low-density non-crystalline InGaZnO4 (mass density 4.75 g/cm³), Zn atom (bonded to 4 O; 1.97 Å from the defect) at an O vacancy (charge +2; the missing O was bonded to 1 In, 1 Ga and 1 Zn; nearest metals Zn at 2.0 Å, In at 2.3 Å, Ga at 2.9 Å, Zn at 3.2 Å and Ga at 3.3 Å) by r2SCAN (remark: not checked against measurements; a learned potential made the glass; without the cell's charged background, about 0.2 eV higher per unit of positive charge; with the core hole its sign may differ) -> Zn 1s BE shift (initial state only) vs. mean Zn BE of the defect-free film 0.39 eV, initial-state Zn 1s core-level binding energy shift relative to the same atom in the defect-free structure 0.17 eV